DFT results

Task: estimate the PET-MAD-S 1.6 (machine-learned potential) result for YSc2In2N5 [Imm2].
Answer: heat of formation -1.24 eV per atom